Computed values

Compound, Symmetry, Theory, Remark, Energy of formation [eV/atom]
tetragonal LaPdAl5, P4/mmm, vdW-DF3-opt1, -, -0.49
Ta2CoNiSi4, Pm, HSE06 hybrid DFT, -, -0.37
CdClI, C2/m, vdW-DF2, -, -1.07
trigonal In2CuAu3Sn3, P3m1, HSE06 hybrid DFT, doubtful: it includes the strain energy of another functional's geometry, -0.14
trigonal Ni3PdPt4Bi8, P-3m1, PET-OMat-S (machine-learned potential), -, -0.17
Hf3InC, Cmcm, PET-OMat-S (machine-learned potential), -, -0.56
tetragonal Li3SbO4 (lithium orthoantimonate), I4/mmm, SevenNet-0 (machine-learned potential), -, -1.83
trigonal Cs2CeBr6, P-3m1, r2SCAN meta-GGA, -, -2.12
AgScSiSe4, I-4, r2SCAN-L, -, -0.79
tetragonal ScPb2TaO6, P4/mcc, SevenNet-l3i5 (machine-learned potential), -, -2.35
hexagonal Zr4HfSiN2, P-6m2, r2SCAN+rVV10, -, -1.17
orthorhombic PbSi2Ge3, C222, r2SCAN meta-GGA, -, 0.16